[DFT (r2SCAN)] AgPtF₆ (#2): effective valence band density of states (300 K) = 1.4e+20 cm⁻³, energy offset ΔE to the next same-spin valence band = 0.00 eV, separation of the valence-band edges of the two spin channels = 0.14 eV